Task: estimate the r2SCAN result for SrCa4Mg intermetallic (space group No. 123).
Answer: nearest neighbours (Ca–Mg) 3.46 Å, nearest neighbours (Ca–Ca) 3.78 Å and nearest neighbours (Sr–Sr) 4.09 Å

Task: estimate the r2SCAN result for Y3Ag2Ga intermetallic (space group No. 123).
Answer: resistivity times mean free path along worst axis 23.5 ×10⁻¹⁶ Ω m²